Computed values

ωB97M-V/SMD//B3LYP-D4 gives the third transition state in the aqueous cleavage of the Si-O bond of Si(OSiH3)2F-OSiH3 (a cluster model of SiO2) by H3PO4 with H3O⁺ (3 further explicit waters, etchant at 1 mol/L, its parts already together, associative path; at this point: Si-O breaks) a Si-O Wiberg bond order (bond to the leaving group) of 0.21, an intrinsic atomic orbital charge on the central Si of 1.96 e and an intrinsic atomic orbital charge on the leaving O of -0.85 e. ωB97M-V/SMD//B3LYP-D4 predicts that the sixth transition state in the aqueous cleavage of the Si-O bond of Si(NH2)3-OSiH3 (a cluster model of silicon oxynitride) by water (helped by H3PO4) (3 further explicit waters, etchant at 1 mol/L, associative path; at this point: Si-O breaks and H transfer) has a Si-O Wiberg bond order (bond to the leaving group) of 0.15, an intrinsic atomic orbital charge on the central Si of 1.79 e and an intrinsic atomic orbital charge on the leaving O of -0.91 e. ωB97M-V/SMD//B3LYP-D4 gives the first intermediate in the aqueous cleavage of the Si-O bond of Si(OH)2-O in the ring Si(OH)2O(Si(OH)2O)3 (a cluster model of SiO2) by HF2⁻ (3 further explicit waters, etchant at 1 mol/L, associative path; at this point: adduct) a Si-O Wiberg bond order (bond to the leaving group) of 0.68, an intrinsic atomic orbital charge on the central Si of 1.93 e, an intrinsic atomic orbital charge on the leaving O of -1.02 e and a Si-F Wiberg bond order (new bond) of 0.48. ωB97M-V/SMD//B3LYP-D4 gives aqueous Si((CH2)3NH2)(OH)2-OSiH3 (starting species, no attack yet on the dash-marked bond) a Si-O Wiberg bond order (bond to the leaving group) of 0.70, an intrinsic atomic orbital charge on the central Si of 1.84 e, an intrinsic atomic orbital charge on the leaving O of -1.02 e, a HOMO energy of -9.745 eV and a LUMO energy (may be a diffuse state) of 0.860 eV. ωB97M-V/SMD//B3LYP-D4 predicts that the third transition state in the aqueous cleavage of the Si-O bond of SiF3-OSi(OH)3 (a cluster model of SiO2) by water (3 further explicit waters, in pure water, associative path; at this point: H transfer) has a Si-O Wiberg bond order (bond to the leaving group) of 0.43, an intrinsic atomic orbital charge on the central Si of 2.02 e and an intrinsic atomic orbital charge on the leaving O of -0.93 e. ωB97M-V/SMD//B3LYP-D4 gives the second transition state in the aqueous cleavage of the Si-O bond of SiF3-OSi(OH)3 (a cluster model of SiO2) by two HF (3 further explicit waters, etchant at 1 mol/L, its parts already together, associative path; at this point: Si-F forms and H transfer) a Si-O Wiberg bond order (bond to the leaving group) of 0.60, an intrinsic atomic orbital charge on the central Si of 2.02 e, an intrinsic atomic orbital charge on the leaving O of -1.03 e and a Si-F Wiberg bond order (forming bond) of 0.19. ωB97M-V/SMD//B3LYP-D4 predicts that the third transition state in the aqueous cleavage of the Si-O bond of SiF3-OSO2OH (a cluster model of SiO2 in sulfuric acid) by water (helped by H3PO4) (3 further explicit waters, etchant at 1 mol/L, associative path; at this point: H transfer) has a Si-O Wiberg bond order (bond to the leaving group) of 0.45, an intrinsic atomic orbital charge on the central Si of 1.95 e and an intrinsic atomic orbital charge on the leaving O of -0.93 e. ωB97M-V/SMD//B3LYP-D4 predicts that the third intermediate in the aqueous cleavage of the Si-O bond of Si(OSiH3)F2-OSiH3 (a cluster model of SiO2) by water (3 further explicit waters, in pure water, associative path; at this point: adduct) has a Si-O Wiberg bond order (bond to the leaving group) of 0.41, an intrinsic atomic orbital charge on the central Si of 1.98 e and an intrinsic atomic orbital charge on the leaving O of -0.85 e. ωB97M-V/SMD//B3LYP-D4 gives TS2 of the aqueous Si(OH)3-OSi(OH)3 + F⁻ reaction (Si–O cleavage, cluster model of SiO2) (3 further explicit waters, etchant at 1 mol/L, associative path; at this point: Si-O breaks) a Si-O Wiberg bond order (bond to the leaving group) of 0.20, an intrinsic atomic orbital charge on the central Si of 1.94 e and an intrinsic atomic orbital charge on the leaving O of -1.07 e. ωB97M-V/SMD//B3LYP-D4 predicts that the 1st intermediate of aq. Si-O cleavage by H3PO4 (Si(OSiH3)3-OH, cluster model for SiO2) (3 further explicit waters, etchant at 1 mol/L, associative path; at this point: adduct) has a Si-O Wiberg bond order (bond to the leaving group) of 0.69, an intrinsic atomic orbital charge on the central Si of 1.86 e and an intrinsic atomic orbital charge on the leaving O of -0.86 e. ωB97M-V/SMD//B3LYP-D4 gives the first transition state in the aqueous cleavage of the Si-O bond of Si(OH)3-OH by HF (1 further explicit water, etchant at 1 mol/L, associative path; at this point: Si-F forms and 2 H transfers) a Si-O Wiberg bond order (bond to the leaving group) of 0.65, an intrinsic atomic orbital charge on the central Si of 1.92 e, an intrinsic atomic orbital charge on the leaving O of -0.88 e and a Si-F Wiberg bond order (forming bond) of 0.29. ωB97M-V/SMD//B3LYP-D4 predicts that the second transition state in the aqueous cleavage of the Si-O bond of Si(OSiH3)(OH)2-OSiH3 (a cluster model of SiO2) by HF (6 further explicit waters, etchant at 1 mol/L, associative path; at this point: 2 H transfers) has a Si-O Wiberg bond order (bond to the leaving group) of 0.43, an intrinsic atomic orbital charge on the central Si of 1.91 e and an intrinsic atomic orbital charge on the leaving O of -0.92 e. ωB97M-V/SMD//B3LYP-D4 gives the first transition state in the aqueous cleavage of the Si-O bond of Si(OSiH3)(CH3)2-OSiH3 (a cluster model of a low-k organosilicate) by HF2⁻ (3 further explicit waters, etchant at 1 mol/L, associative path; at this point: Si-F forms) a Si-O Wiberg bond order (bond to the leaving group) of 0.67, an intrinsic atomic orbital charge on the central Si of 1.68 e, an intrinsic atomic orbital charge on the leaving O of -0.98 e and a Si-F Wiberg bond order (forming bond) of 0.19. ωB97M-V/SMD//B3LYP-D4 predicts that the second transition state in the aqueous cleavage of the Si-O bond of SiF3-OB(OH)2 (a cluster model of borosilicate glass) by water (3 further explicit waters, in pure water, associative path; at this point: H transfer) has a Si-O Wiberg bond order (bond to the leaving group) of 0.65, an intrinsic atomic orbital charge on the central Si of 2.04 e and an intrinsic atomic orbital charge on the leaving O of -0.88 e. ωB97M-V/SMD//B3LYP-D4 gives the third intermediate in the aqueous cleavage of the Si-O bond of SiF3-OSi(OH)3 (a cluster model of SiO2) by HF with HCl (3 further explicit waters, etchant at 1 mol/L, its parts already together, associative path; at this point: adduct) a Si-O Wiberg bond order (bond to the leaving group) of 0.32, an intrinsic atomic orbital charge on the central Si of 2.01 e and an intrinsic atomic orbital charge on the leaving O of -0.83 e. ωB97M-V/SMD//B3LYP-D4 predicts that the first transition state in the aqueous cleavage of the Si-O bond of SiF3-OB(OH)3⁻ (a cluster model of borosilicate glass) by H3PO4 (3 further explicit waters, etchant at 1 mol/L, associative path; at this point: Si-O forms) has a Si-O Wiberg bond order (bond to the leaving group) of 0.80, an intrinsic atomic orbital charge on the central Si of 2.04 e, an intrinsic atomic orbital charge on the leaving O of -0.90 e and a Si-O Wiberg bond order (forming bond) of 0.25. ωB97M-V/SMD//B3LYP-D4 predicts that the INT2 structure on the aqueous-phase pathway for Si–O scission of Si(OH)3-OSiH3 (a molecular model of SiO2) by the H2PO4⁻ anion (3 further explicit waters, etchant at 1 mol/L, associative path; at this point: adduct) has a Si-O Wiberg bond order (bond to the leaving group) of 0.34, an intrinsic atomic orbital charge on the central Si of 1.88 e and an intrinsic atomic orbital charge on the leaving O of -0.86 e. ωB97M-V/SMD//B3LYP-D4 predicts that the first transition state in the aqueous cleavage of the Si-O bond of Si-OH at a corner of the cube Si8O12, whose other corners bear H (a cluster model of SiO2) by HF (3 further explicit waters, etchant at 1 mol/L, associative path; at this point: Si-F forms and H transfer) has a Si-O Wiberg bond order (bond to the leaving group) of 0.64, an intrinsic atomic orbital charge on the central Si of 1.91 e, an intrinsic atomic orbital charge on the leaving O of -0.84 e and a Si-F Wiberg bond order (forming bond) of 0.18. ωB97M-V/SMD//B3LYP-D4 predicts that the third transition state in the aqueous cleavage of the Si-O bond of Si(OH)F2-OSiH3 (a cluster model of SiO2) by F⁻ (6 further explicit waters, etchant at 1 mol/L, associative path; at this point: H transfer) has a Si-O Wiberg bond order (bond to the leaving group) of 0.52, an intrinsic atomic orbital charge on the central Si of 1.92 e and an intrinsic atomic orbital charge on the leaving O of -1.01 e. ωB97M-V/SMD//B3LYP-D4 predicts that aqueous SiF2-O in the ring SiF2O(SiH2O) (starting species, no attack yet on the dash-marked bond) has a Si-O Wiberg bond order (bond to the leaving group) of 0.72, an intrinsic atomic orbital charge on the central Si of 2.08 e, an intrinsic atomic orbital charge on the leaving O of -1.04 e, a HOMO energy of -11.884 eV and a LUMO energy (may be a diffuse state) of 0.687 eV. ωB97M-V/SMD//B3LYP-D4 gives the intermediate in the aqueous cleavage of the Si-O bond of Si(CH3)(OH)2-OSiH3 (a cluster model of a low-k organosilicate) by HF2⁻ with NH4⁺ (3 further explicit waters, etchant at 1 mol/L, its parts already together, associative path; at this point: adduct) a Si-O Wiberg bond order (bond to the leaving group) of 0.49, an intrinsic atomic orbital charge on the central Si of 1.81 e, an intrinsic atomic orbital charge on the leaving O of -1.02 e and a Si-F Wiberg bond order (new bond) of 0.47. ωB97M-V/SMD//B3LYP-D4 predicts that the fourth transition state in the aqueous cleavage of the Si-O bond of Si(NH2)3-OSiH3 (a cluster model of silicon oxynitride) by HF with H3O⁺ (3 further explicit waters, etchant at 1 mol/L, its parts already together, associative path; at this point: H transfer) has a Si-O Wiberg bond order (bond to the leaving group) of 0.59, an intrinsic atomic orbital charge on the central Si of 1.80 e and an intrinsic atomic orbital charge on the leaving O of -1.04 e. ωB97M-V/SMD//B3LYP-D4 predicts that the intermediate in the aqueous cleavage of the Si-O bond of Si(OSi(OH)3)(OH)2-OSi(OH)3 (a cluster model of SiO2) by OH⁻ (3 further explicit waters, etchant at 1 mol/L, associative path; at this point: adduct) has a Si-O Wiberg bond order (bond to the leaving group) of 0.61, an intrinsic atomic orbital charge on the central Si of 1.86 e and an intrinsic atomic orbital charge on the leaving O of -1.02 e. ωB97M-V/SMD//B3LYP-D4 gives the intermediate of the aqueous Si(OH)2F-OSi(OH)3 + OH⁻ reaction (Si–O cleavage, SiO2 cluster model) (4 further explicit waters, etchant at 1 mol/L, associative path; at this point: adduct) a Si-O Wiberg bond order (bond to the leaving group) of 0.57, an intrinsic atomic orbital charge on the central Si of 1.92 e and an intrinsic atomic orbital charge on the leaving O of -1.04 e. ωB97M-V/SMD//B3LYP-D4 predicts that the fourth transition state in the aqueous cleavage of the Si-O bond of SiF3-OSi(OH)2F (a cluster model of SiO2) by H3PO4 (3 further explicit waters, etchant at 1 mol/L, associative path; at this point: Si-O breaks and H transfer) has a Si-O Wiberg bond order (bond to the leaving group) of 0.11, an intrinsic atomic orbital charge on the central Si of 2.01 e and an intrinsic atomic orbital charge on the leaving O of -0.87 e. ωB97M-V/SMD//B3LYP-D4 gives the third transition state in the aqueous cleavage of the Si-O bond of Si(OH)2-O in the ring Si(OH)2O(SiH2O)3 (a cluster model of SiO2) by acid hydrolysis with H3O⁺ (3 further explicit waters, etchant at 1 mol/L, associative path; at this point: Si-O breaks and H transfer) a Si-O Wiberg bond order (bond to the leaving group) of 0.32, an intrinsic atomic orbital charge on the central Si of 1.90 e and an intrinsic atomic orbital charge on the leaving O of -0.84 e. ωB97M-V/SMD//B3LYP-D4 gives the second transition state in the aqueous cleavage of the Si-O bond of Si(CH3)(OH)2-OSi(OH)3 (a cluster model of a low-k organosilicate) by HF with H3O⁺ (3 further explicit waters, etchant at 1 mol/L, its parts already together, associative path; at this point: H transfer) a Si-O Wiberg bond order (bond to the leaving group) of 0.42, an intrinsic atomic orbital charge on the central Si of 1.85 e and an intrinsic atomic orbital charge on the leaving O of -0.94 e. ωB97M-V/SMD//B3LYP-D4 predicts that the third transition state in the aqueous cleavage of the Si-O bond of SiH2(OSiH3)-OSiH3 (a cluster model of hydrogen silsesquioxane) by HF with H3O⁺ (3 further explicit waters, etchant at 1 mol/L, its parts already together, associative path; at this point: Si-O breaks and 3 H transfers) has a Si-O Wiberg bond order (bond to the leaving group) of 0.51, an intrinsic atomic orbital charge on the central Si of 1.38 e and an intrinsic atomic orbital charge on the leaving O of -0.97 e. ωB97M-V/SMD//B3LYP-D4 gives the first intermediate in the aqueous cleavage of the Si-O bond of Si(OSiH3)3-OH (a cluster model of SiO2) by two HF (3 further explicit waters, etchant at 1 mol/L, its parts already together, associative path; at this point: adduct) a Si-O Wiberg bond order (bond to the leaving group) of 0.68, an intrinsic atomic orbital charge on the central Si of 1.90 e, an intrinsic atomic orbital charge on the leaving O of -0.85 e and a Si-F Wiberg bond order (new bond) of 0.47. ωB97M-V/SMD//B3LYP-D4 predicts that the second transition state in the aqueous cleavage of the Si-O bond of Si(OH)-O at a corner of the cage Si4O6, whose other corners bear H (a cluster model of SiO2) by HF (3 further explicit waters, etchant at 1 mol/L, associative path; at this point: Si-O breaks and H transfer) has a Si-O Wiberg bond order (bond to the leaving group) of 0.30, an intrinsic atomic orbital charge on the central Si of 1.93 e and an intrinsic atomic orbital charge on the leaving O of -0.95 e. ωB97M-V/SMD//B3LYP-D4 predicts that the fourth intermediate in the aqueous cleavage of the Si-O bond of SiF3-OSi(NH2)3 (a cluster model of silicon oxynitride) by HF (3 further explicit waters, etchant at 1 mol/L, associative path; at this point: adduct) has a Si-O Wiberg bond order (bond to the leaving group) of 0.31, an intrinsic atomic orbital charge on the central Si of 1.98 e and an intrinsic atomic orbital charge on the leaving O of -0.85 e. ωB97M-V/SMD//B3LYP-D4 gives TS2 of the aqueous Si(OH)F2-OSi(OH)3 + H2O reaction (Si–O cleavage, cluster model of SiO2) (3 further explicit waters, in pure water, associative path; at this point: H transfer) a Si-O Wiberg bond order (bond to the leaving group) of 0.66, an intrinsic atomic orbital charge on the central Si of 1.98 e and an intrinsic atomic orbital charge on the leaving O of -1.03 e.